Tb3CuSnS7 (P63): calculated and measured properties

Density
- calculated, r²SCAN: 5.7 g/cm³
- lab: 5.79 g/cm³ (hexagonal, X-ray density)